the reactant complex of the gas-phase oxidative addition Rh(acac) + CH3OH → RhH(CH3O)(acac), triplet; acac: acetylacetonate by r2SCAN-D4//ωB97X-D3(BJ) (remark: not checked against measurements; a ground state's spin is unsure) => enthalpy relative to the separated reactants at 298 K -79.3 kJ mol⁻¹
otherwise H-covered 4H-SiC(0001), reaction SiH2(g) → SiH2* (addition to dangling bonds; one Si atom bonds to the bare site) at a bare Si atom, a neighbouring Si bears H, 0.98 nm² cell by r2SCAN+rVV10 (remark: this method missed its lab check on barriers; no saddle was found) => activation energy relative to the initial point of the path 0.00 eV
hexagonal LiPt [P-6m2] by r2SCAN (remark: not checked against measurements) => ballistic conductance per unit area across the (0001) plane 0.248 ×10¹⁵ S/m², ballistic conductance per unit area across the (10-10) plane 0.900 ×10¹⁵ S/m², ballistic conductance per unit area across the (11-20) plane 0.949 ×10¹⁵ S/m², ballistic conductance per unit area across the (10-11) plane 0.805 ×10¹⁵ S/m², average Sharvin conductance per unit area over all plane orientations 0.772 ×10¹⁵ S/m²
the reaction TaBr2* + H* → TaBr* + HBr* on Al-terminated Al3Ta(110) by optB88-vdW//rev-vdW-DF2 (remark: this method puts whole depositions too far uphill) => reaction energy for separately adsorbed reactants and products 1.83 eV